First-principles data

Task: estimate the hybrid DFT (HSE06) result for a Ga-on-Si substitution complexed with a B-on-Si substitution in 4H-silicon carbide (P6_3mc) (4H polytype, charge -1, spin 1/2, on the hexagonal site of Si and the hexagonal site of Si, about C1 symmetry, nucleus: C with 4 Si at 1.88 to 1.89 Å, 2.96 Å from the atom with the most spin).
Answer: principal ¹³C hyperfine value (smallest in size) 1.49 MHz, principal ¹³C hyperfine value (middle in size) 1.71 MHz, principal ¹³C hyperfine value (largest in size) 22.2 MHz and core-polarization part of the isotropic ¹³C hyperfine coupling -7.69 MHz